In3GaP4 (R3m), -2.4% biaxial strain in the (0001) plane, other dimensions held / LAK / mean electron mass 0.16 m_e
Sn2GeSiO8 (Pmmm) / LDA / mean electron mass 0.19 m_e
Ca4HfN4 (P-1), (100) in-plane biaxial strain of +2%, no out-of-plane cell relaxation / PBEsol / mean electron mass 0.38 m_e
InGa2P3 (P3m1), pressurized to 8 GPa / TASK / mean electron mass 0.33 m_e
Ca2Mg4AsBi3 (Cm) / PBE+D3(BJ) / mean electron mass 0.05 m_e
platinum ditelluride (PtTe2), freestanding sheet, uniaxial strain εxx = +0.75%, x ∥ shortest lattice vector / PBE+SOC (remark: doubtful) / mean electron mass 0.21 m_e
ScIn2AlN4 (P-42m) / r²SCAN / mean electron mass 0.24 m_e
GeSi3O8 (C2/m), -1% uniaxial strain along [001] / r²SCAN / mean electron mass 0.48 m_e
Ca2TiSnO6 (P4/mmm), pressurized to 3 GPa / PBE / mean electron mass 0.64 m_e
In2Al2S3Se (Pm), -0.75% biaxial strain parallel to (010) / PBEsol (remark: doubtful) / mean electron mass 0.39 m_e
Sr4AlVO8 (C2/m) / vdW-DF-cx (remark: doubtful) / mean electron mass 1.57 m_e
HfSiC2 (P3m1) / rev-vdW-DF2 / mean electron mass 0.77 m_e